Computed values

Crystal, Case, Theory, Remark, Relative enthalpy at 298 K (vs. separated reactants) [kJ mol⁻¹]
product complex of the gas-phase protolysis Ta((CH3)3CN)(N(CH3)2)3 + HI → Ta((CH3)3CN)(N(CH3)2)2I + HN(CH3)2, singlet state, ωB97M-V//ωB97X-D3(BJ), not checked against measurements, -149.3
gas-phase WH(O)Cl₃ + AlH₃ ligand-exchange product complex before dissociation into WH₂(O)Cl₂ and AlH₂Cl, singlet state, PW6B95-D3(BJ)//ωB97X-D3(BJ) (ωB97X-V for some structures), not checked against measurements, -179.7
the product complex of the gas-phase ligand exchange Nb(CH3)2Cl3 + Al(CH3)3 → Nb(CH3)3Cl2 + Al(CH3)2Cl, singlet, ωB97M-V//ωB97X-D3(BJ), not checked against measurements, -86.3
product complex of the gas-phase ligand exchange Cu(iPr-amd) + TiCl4 → CuCl + Ti(iPr-amd)Cl3, "singlet; iPr-amd: N,N'-diisopropylacetamidinate", PW6B95-D3(BJ)//ωB97X-D3(BJ), not checked against measurements, -240.8
reactant complex of the gas-phase ligand exchange Rh(EtCp)(cod) + AlH3 → RhH(cod) + AlH2(EtCp), "singlet; cod: 1,5-cyclooctadiene", r²SCAN-D4//ωB97X-D3(BJ), not checked against measurements, -51.8
entrance-channel complex of the gas-phase CoCl₂ + CH₃OH → CoH(CH₃O)Cl₂ oxidative addition, 2S + 1 = 4, ωB97M-V//ωB97X-D3(BJ), not checked against measurements, -89.2
gas-phase InF₃ + TiCl₄ ligand-exchange product complex before dissociation into InClF₂ and TiCl₃F, singlet state, r²SCAN-D4//ωB97X-D3(BJ), not checked against measurements, -211.5
reactant complex of the gas-phase protolysis TaH3Cp2 + HI → TaH2Cp2I + H2, singlet state, ωB97M-V//ωB97X-D3(BJ), not checked against measurements, -23.3
reactant complex of the gas-phase ligand exchange VOCl3 + Al(N(CH3)2)3 → VO(N(CH3)2)Cl2 + Al(N(CH3)2)2Cl, singlet state, PBE0-D3(BJ)//ωB97X-D3(BJ), not checked against measurements, -70.6
reactant complex of the gas-phase protolysis CuI + (CH3)2NNH2 → Cu(CH3N(CH3)NH) + HI, singlet state, PW6B95-D3(BJ)//ωB97X-D3(BJ), not checked against measurements, -145.0
intermediate of the gas-phase ligand exchange Co(Me-amd)2 + BH3 → CoH(Me-amd) + BH2N(C(CH3)(NCH3))(CH3), "quartet, with both the old and the new bonds; Me-amd: N,N'-dimethylacetamidinate", PBE0-D3(BJ)//ωB97X-D3(BJ), not checked against measurements, -244.7
reactant complex of the gas-phase ligand exchange AlH(CH3)2 + Al(N(CH3)2)3 → AlH(N(CH3)2)(CH3) + Al(N(CH3)2)2(CH3), singlet state, PW6B95-D3(BJ)//ωB97X-D3(BJ), not checked against measurements, -174.0
"reaction intermediate of WH₂Cl₄ + BH₃ → WH₃Cl₃ + BH₂Cl (ligand exchange, gas phase)", "singlet, with both the reactant and the product bonds", PBE0-D3(BJ)//ωB97X-D3(BJ), not checked against measurements, -130.9
gas-phase GeH₂(CH₃)₂ + Al(CH₃)₃ ligand-exchange product complex before dissociation into GeH(CH₃)₃ and AlH(CH₃)₂, singlet state, PBE0-D3(BJ)//ωB97X-D3(BJ), not checked against measurements, -24.3
gas-phase BHBr₂···AlH₃ adduct formed prior to ligand exchange to BH₂Br and AlH₂Br, singlet state, r²SCAN-D4//ωB97X-D3(BJ), not checked against measurements, -103.8
reactant complex of the gas-phase reaction Mo(MeCp)(CO)2(NO) + SiH(OSiH3)3 → MoH(CO)2(NO) + Si(OSiH3)3(cyclo[C(CH3)CHCHCHCH]), singlet; second reactant: a molecular model of a hydride; surface modeled: silica, r²SCAN-D4//ωB97X-D3(BJ), not checked against measurements, -22.3
the reactant complex of the gas-phase protolysis Pt(MeCp)(CH3)(OH)2 + H2O → Pt(MeCp)(OH)3 + CH4, singlet, r²SCAN-D4//ωB97X-D3(BJ), not checked against measurements, -45.2
gas-phase PtH(CH₃)(CO)₂···AlH₃ adduct formed prior to ligand exchange to PtH₂(CO)₂ and AlH₂(CH₃), singlet state, ωB97M-V//ωB97X-D3(BJ), not checked against measurements, -45.6
reactant complex of the gas-phase abstraction Al(CH3CH(CH3)O)(CH3)2 + NH2 → Al(CH3CH(CH2)O)(CH3)2 + NH3, in the doublet electronic state, ωB97M-V//ωB97X-D3(BJ), not checked against measurements, -119.5
pre-reaction complex of the gas-phase protolysis Hf(CH₃O)₄ + N₂H₄ → Hf(NH₂NH)(CH₃O)₃ + CH₃OH, singlet state, r²SCAN-D4//ωB97X-D3(BJ), not checked against measurements, -72.2
product complex of the gas-phase ligand exchange Rh(hfac)(CO)2 + AlH(CH3)2 → RhH(CO)2 + Al(hfac)(CH3)2, singlet; hfac: hexafluoroacetylacetonate, PBE0-D3(BJ)//ωB97X-D3(BJ), not checked against measurements, -215.9
the product complex of the gas-phase ligand exchange RuHF4 + SiH4 → RuH2F3 + SiH3F, quartet, r²SCAN-D4//ωB97X-D3(BJ) (ωB97X-V for some structures), not checked against measurements, -17.9
gas-phase ReCl₅···BH₃ adduct formed prior to ligand exchange to ReHCl₄ and BH₂Cl, spin triplet, ωB97M-V//ωB97X-D3(BJ), not checked against measurements; strong spin-orbit coupling is left out, -23.8
the product complex of the gas-phase abstraction TiI4 + GeH3 → TiI3 + GeH3I, doublet, r²SCAN-D4//ωB97X-D3(BJ), not checked against measurements, -66.8
entrance-channel complex of the gas-phase W(CO)₅ + PH₃ → WH(PH₂)(CO)₅ oxidative addition, singlet state, ωB97M-V//ωB97X-D3(BJ), not checked against measurements, -155.5
the product complex of the gas-phase protolysis Ta(N(CH3)2)5 + N2H4 → Ta(N(CH3)2)4(NH2NH) + HN(CH3)2, singlet, ωB97M-V//ωB97X-D3(BJ), not checked against measurements, -61.7
reactant complex of the gas-phase abstraction NbH3Cp2 + CH3 → NbH2Cp2 + CH4, in the doublet electronic state, PBE0-D3(BJ)//ωB97X-D3(BJ), not checked against measurements, -6.2
the reactant complex of the gas-phase reaction HfCp2Cl2 + SiH(OSiH3)3 → HfHCpCl2 + Si(OSiH3)3(cyclo[CHCHCHCHCH]), singlet; second reactant: a molecular model of a hydride; surface modeled: silica, r²SCAN-D4//ωB97X-D3(BJ), not checked against measurements, -23.2
pre-reaction complex of the gas-phase protolysis RuCl₄ + (CH₃)₂NNH₂ → Ru(CH₃N(CH₃)NH)Cl₃ + HCl, singlet state, PW6B95-D3(BJ)//ωB97X-D3(BJ), not checked against measurements; a ground state's spin is unsure, -112.1
"reaction intermediate of IrF₆ + Ga(CH₃)₃ → Ir(CH₃)F₅ + Ga(CH₃)₂F (ligand exchange, gas phase)", "S = 3/2, reacting bonds limited to Ir-F (old) and Ga-F (new)", PW6B95-D3(BJ)//ωB97X-D3(BJ), not checked against measurements; strong spin-orbit coupling is left out, -179.0
reactant complex of the gas-phase protolysis CrO₂Cl₂ + HN(CH₃)₂ → CrO₂(N(CH₃)₂)Cl + HCl, singlet state, PBE0-D3(BJ)//ωB97X-D3(BJ), not checked against measurements, -57.6
the reactant complex of the gas-phase ligand exchange MoHCp(CO)3 + Al(CH3)3 → MoH(CH3)(CO)3 + Al(CH3)2Cp, singlet, PBE0-D3(BJ)//ωB97X-D3(BJ), not checked against measurements, -37.6